Simulation summary

Formula & Space group & System & Functional & Remark & Result & experimental value \\
\hline
CrLiS2 & #12 & - & AM05 & - & largest spin moment on one atom 2.587 μB & CrLiS2 (phase not stated): ordered moment = 2.26 μB (for Cr, 4.2 K) \\
magnesium germanium nitride & #166 & (10-10) surface, 5.1-Å-thick slab & GGA-PBEsol & - & mean distance to the nearest neighbour 1.845 Å; distance between the film's outermost nuclei 7.650 Å; shortest distance between two atoms 1.730 Å & - \\
PdCoGeSi & #4 & (001) surface, 14.1-Å-thick slab & GGA-PBE & - & calculated band gap 0.00 eV & - \\
Tl3Gd & #221 & - & GGA-PBE & doubtful & density of states within about 0.2 eV of the Fermi level 0.788 states/eV per atom; spin polarisation near the Fermi level -42.36 % & - \\